the gas-phase reaction CoCp(CO)2 + SiF(OSiH3)3 → CoF(CO)2 + Si(OSiH3)3(cyclo[CHCHCHCHCH]) (second reactant: a molecular model of a fluoride; surface modeled: silica) was studied in PW6B95-D3(BJ)//ωB97X-D3(BJ) (remark: not checked against measurements), where its reaction enthalpy ΔHr (298 K) equals 219.4 kJ/mol. the F_O defect in a-In-Zn-O (In/Zn = 1/5) (in place of an O atom that was bonded to four Zn atoms at 1.96, 1.99, 2.01 and 2.09 Å) was studied in HSE06 (relaxed in HSE06) (remark: a learned potential made the glass; not checked against measurements; one site in one model; includes a lasting rearrangement of the glass), where its reaction energy Er for occupying the vacant O site from ½F2 (charge state going from 0 to +1, electron chemical potential at the CBM, negative if downhill) equals -5.12 eV and its reaction energy Er for occupying the vacant O site from ½F2 (charge state going from +2 to +1, electron chemical potential at the CBM, negative if downhill) equals -4.55 eV.